DFT results

With r2SCAN meta-GGA, we obtain for IrNi$_2$Sr [#59] a reflectance (450 nm) of 51 %, a reflectance (550 nm) of 54 %, a reflectance (633 nm) of 56 % and a reflectance (650 nm) of 56 %.
Calculations on La$_2$SiTe [#194] with r2SCAN+rVV10 yield a field gradient Vzz (La) of -1.16 ×10²¹ V/m², a field gradient's asymmetry (La) of 0.00, a quadrupole coupling size (La) of 5.78 MHz, a highest NQR line (La) of 1.24 MHz, a field gradient Vzz (Si) of 0.32 ×10²¹ V/m² and a field gradient's asymmetry (Si) of 0.00.
Calculations on La$_3$NSe$_2$ [#15] with r2SCAN+rVV10 yield a calculated band gap of 0.00 eV.
With r2SCAN+U, we obtain for Ba$_2$Cu$_7$As$_6$O$_{24}$ [#2] a magnetisation of 0.023 T.